{"compound": "KU₂(PO₄)₃", "space_group": "R3̄c", "method": "r2SCAN+U", "P 3p electron count per atom (filled states)": 1.0, "phosphorus 3p band centre (filled states only, valence band top at zero) [eV]": -6.79, "O 2p electron count per atom (filled states)": 4.9, "oxygen 2p band centre (filled states only, valence band top at zero) [eV]": -4.48}
{"compound": "walstromite (BaCa₂Si₃O₉)", "method": "r²SCAN", "Bader partial charge averaged over Ba sites [e]": 1.65, "Bader partial charge averaged over Ca sites [e]": 1.65, "Bader partial charge averaged over Si sites [e]": 3.30, "Bader partial charge averaged over O sites [e]": -1.65}
{"compound": "Pd2Au", "space_group": "I4/mmm", "method": "r²SCAN", "unscreened plasma frequency [eV]": 5.78, "Fermi velocity v_F (rms) [×10⁵ m/s]": 4.10, "ρ_0 × λ [×10⁻¹⁶ Ω m²]": 7.87, "plasma frequency along the direction where it is lowest [eV]": 5.39, "maximum plasma frequency [eV]": 5.96, "ρ_0λ along the best axis [×10⁻¹⁶ Ω m²]": 7.33}
{"compound": "Cs₂UI₄Cl₂", "space_group": "C2/m", "method": "r2SCAN+U", "average volume per atom [Å3/atom]": 44}
{"compound": "PbFCl-type NdSeF", "method": "HSE", "remark": "4f levels left out", "calculated E_g [eV]": 1.7}
{"compound": "Hf₃TiIr₁₂", "space_group": "P4/mmm", "method": "r²SCAN", "real part of the dielectric constant at a wavelength of 633 nm": 9.0, "Im(ε) at 633 nm": 22}
{"compound": "BaMgRu₂O₈", "space_group": "P3̄", "method": "r²SCAN", "highest spin moment in any atom-centred sphere [μ_B]": 0.80}
{"compound": "InRhTeO6", "space_group": "P-31c", "method": "r²SCAN", "shear modulus [GPa]": 83.2, "E [GPa]": 216, "Poisson ratio (ν)": 0.30, "mass per unit volume [g cm⁻³]": 6.96, "bulk modulus −V(∂P/∂V) [GPa]": 168, "A_U": 0.32}